## thiospinel CoRh₂S₄, (2 1 0) facet
r2SCAN+rVV10 results
remark: may be polar
surface formation energy: 1.38 J/m2

## MgCdSn₂P₄ (I4̄, No. 82), (0 0 1) facet
r2SCAN+rVV10 results
remark: may be polar
surface formation energy: 1.00 J/m2